formula  symmetry  functional  volume [Å³/atom]
Tl$_{3}$Ni$_{2}$MnCl$_{9}$  R-3m, rhombohedral  r2SCAN+U+rVV10  24